Simulation summary

[r2SCAN+U] ZnB2O4 (zinc metaborate) (I-4, no. 82): formation energy = -2.40 eV/atom
[hybrid DFT (HSE06)] Pb5Ti4O13 (Pmmn, no. 59): calculated direct band gap = 3.24 eV
[r2SCAN+U] MgCo2O4 (P4122): formation energy = -1.71 eV/atom
[DFT (r2SCAN)] ScWRu2 (Fm-3m): compression modulus = 238 GPa